Simulation summary

Task: estimate the DFT (PBEsol) result for the band of the O-H stretch of weakly hydrogen-bonded OH bonded to Si (one mode per cell) at the reacting site before the step O-Hf(C5H5)(NMe2)(OH)* + H2O → O-Hf(C5H5)(OH)2* + HNMe2 (earlier: HfCp(NMe2)3 binds at O-H and loses NMe2 as HNMe2, then H2O replaces the grafted group's NMe2 with OH, releasing HNMe2) on α-cristobalite SiO2(101) with a single-silanol density of 4.9 nm⁻² (cell covering 1.6 square nanometres) (remark: not checked against measurements).
Answer: IR band intensity per simulation cell (electric field along the surface normal) 100 km/mol